Computed values

triclinic C12H13N5O2S in P-1 was studied in HSE, where its computed Eg (direct) equals 3.93 eV and its computed E_gap with SO coupling equals 3.93 eV.

Within HSE, tetragonal AgBS2O8 in P4/ncc is found to have a computed Eg (direct) of 5.80 eV, a computed E_gap with SO coupling of 5.63 eV and a computed direct band gap with SOC of 5.65 eV.

Within HSE, triclinic C12H16Cl2CuN4O2 in P-1 is found to have a computed Eg (direct) of 3.36 eV.

Within HSE, tetragonal Ba2LuCu3O6 in P4/mmm is found to have a computed Eg (direct) of 3.10 eV.

Within r2SCAN+U+rVV10, NaMn2Cl5 in Cmcm is found to have a computed Eg (direct) of 4.67 eV.

Within r2SCAN+rVV10, monoclinic Cs4Tc6S13 in C2/c is found to have a computed Eg (direct) of 1.17 eV.

orthorhombic CsPbCrF6 in Imma was studied in HSE, where its computed Eg (direct) equals 5.00 eV and its computed E_gap with SO coupling equals 4.79 eV.

Within HSE, trigonal RbSrInCl6 in P-31c is found to have a computed Eg (direct) of 5.37 eV and a computed E_gap with SO coupling of 5.34 eV.